Simulation summary

[r²SCAN+rVV10] C28H28CoN2O6 (P-1, no. 2): volume = 8.8 Å³ per atom